DFT results

We ran r²SCAN+rVV10 on a surface Zn atom (bonded to H and 3 O; 0.9 Å below the adsorbate-free surface's top heavy atom) beside intact adsorbed SiHCl3 on clean amorphous InGaZnO₄ (at a coverage of 0.86/nm²) (remark: one small patch, and a learned potential made the glass; partly dissociated, with a bond stretched by over 18%; at best metastable, as a reacted form is lower) and found that its bond length d(Zn-H) is 1.62 Å, its shortest Zn-O bond distance is 1.83 Å and its largest bond length d(Zn–O) is 2.23 Å.